DFT results

compound	symmetry	system	theory	mean Y–neighbor distance (7 nearest neighbors) [Å]	mean Sc–neighbor distance (7 nearest neighbors) [Å]
YScC3N6	P21/m	2 + 2 superlattice	r2SCAN meta-GGA	2.406	2.321